## triclinic C20H8CoN6S8 (#2)
r²SCAN+rVV10 shifted to the HSE06 gap results
ideal solar conversion efficiency of a 0.5 micron thick PV cell without phonon-assisted absorption: 24.8 %

## monoclinic PuCeBr6 (#12)
r²SCAN+rVV10 shifted to the HSE06 gap results
ideal solar conversion efficiency of a 0.5 micron thick PV cell without phonon-assisted absorption: 0.1 %

## monoclinic C18H12Cl4 (#14)
r²SCAN+rVV10 shifted to the HSE06 gap results
ideal solar conversion efficiency of a 0.5 micron thick PV cell without phonon-assisted absorption: 11.6 %

## tetragonal FeMgCuF6 (#102)
r²SCAN+U shifted to the HSE06 gap results
ideal solar conversion efficiency of a 0.5 micron thick PV cell without phonon-assisted absorption: 15.2 %

## monoclinic BiSmO3 (#12)
r²SCAN shifted to the HSE06 gap results
remark: 4f levels left out
ideal solar conversion efficiency of a 0.5 micron thick PV cell without phonon-assisted absorption: 0.7 %

## trigonal CsCm2Br6 (#162)
r²SCAN+rVV10 shifted to the HSE06 gap results
ideal solar conversion efficiency of a 0.5 micron thick PV cell without phonon-assisted absorption: 11.3 %

## C18H16 (P21/c)
r²SCAN+rVV10 shifted to the HSE06 gap results
ideal solar conversion efficiency of a 0.5 micron thick PV cell without phonon-assisted absorption: 10.0 %

## triclinic C18H5F5 (#2)
r²SCAN+rVV10 shifted to the HSE06 gap results
ideal solar conversion efficiency of a 0.5 micron thick PV cell without phonon-assisted absorption: 5.1 %

## tetragonal Cu2CeTlF8 (#97)
r²SCAN+U shifted to the HSE06 gap results
ideal solar conversion efficiency of a 0.5 micron thick PV cell without phonon-assisted absorption: 10.3 %

## trigonal IrPdLiF6 (#163)
r²SCAN shifted to the HSE06 gap results
ideal solar conversion efficiency of a 0.5 micron thick PV cell without phonon-assisted absorption: 7.7 %

## NaMgCo2F8 (Cmmm)
r²SCAN+U shifted to the HSE06 gap results
ideal solar conversion efficiency of a 0.5 micron thick PV cell without phonon-assisted absorption: 2.3 %

## triclinic C18H20N4O4 (#1)
r²SCAN+rVV10 shifted to the HSE06 gap results
ideal solar conversion efficiency of a 0.5 micron thick PV cell without phonon-assisted absorption: 1.1 %

## monoclinic Pu2FrCl6 (#12)
r²SCAN+rVV10 shifted to the HSE06 gap results
ideal solar conversion efficiency of a 0.5 micron thick PV cell without phonon-assisted absorption: 15.3 %

## orthorhombic UCdBa2S5 (#36)
r²SCAN+rVV10 shifted to the HSE06 gap results
ideal solar conversion efficiency of a 0.5 micron thick PV cell without phonon-assisted absorption: 13.4 %

## triclinic FeCu2Ba2F12 (#2)
r²SCAN+U shifted to the HSE06 gap results
ideal solar conversion efficiency of a 0.5 micron thick PV cell without phonon-assisted absorption: 7.8 %

## monoclinic Co2RbF6 (#12)
r²SCAN+U shifted to the HSE06 gap results
ideal solar conversion efficiency of a 0.5 micron thick PV cell without phonon-assisted absorption: 5.0 %

## triclinic C28H34N4O4 (#2)
r²SCAN+rVV10 shifted to the HSE06 gap results
ideal solar conversion efficiency of a 0.5 micron thick PV cell without phonon-assisted absorption: 0.9 %

## monoclinic Fe4P3O12 (#15)
r²SCAN+U shifted to the HSE06 gap results
ideal solar conversion efficiency of a 0.5 micron thick PV cell without phonon-assisted absorption: 8.0 %

## monoclinic C12H10FN3O (#4)
r²SCAN+rVV10 shifted to the HSE06 gap results
ideal solar conversion efficiency of a 0.5 micron thick PV cell without phonon-assisted absorption: 2.3 %

## triclinic C40H24CuN6O6 (#2)
r²SCAN+rVV10 shifted to the HSE06 gap results
ideal solar conversion efficiency of a 0.5 micron thick PV cell without phonon-assisted absorption: 2.0 %